Simulation summary

Calculations on a free-standing (010) film of 6 cation layers cut from polar orthorhombic (Pca21) Hf0.5Zr0.5O2 (polar axis c, Hf and Zr in alternate planes, with 1 × (O replaced by 2 Cl) on each face per 27 Å² cell) with one-shot HSE06 on r2SCAN+rVV10 orbitals and geometries (remark: this method missed its lab check; the k-mesh can miss a band edge) yield a bulk-referenced ionization potential (average of the two surfaces) of 9.64 eV.
With r2SCAN+rVV10, we obtain for a substrate-free ZrO2 film 5 cation layers thick, cut parallel to the (-111) plane of the monoclinic P21/c crystal (with 3 HCl taken up on each face per 44 Å² cell) (remark: the same calculation in HSE06 missed its lab check; sensitive to the arrangement of H; the k-mesh can miss a band edge) a bulk-referenced ionization potential (average of the two surfaces) of 8.77 eV.
Calculations on a slab model of the tetragonal HfO2 (110) surface (P42/nmc, free-standing, 6 cation layers) (indexed on a 3.6 × 3.6 × 5.2 Å cell, with 2 × (O replaced by 2 F) on each face per 26 Å² cell) with HSE06 on r2SCAN+rVV10 geometries (remark: this method missed its lab check; it may have no barrier to the lower form; only metastable; the k-mesh can miss a band edge) yield a bulk-referenced ionization potential (average of the two surfaces) of 9.09 eV.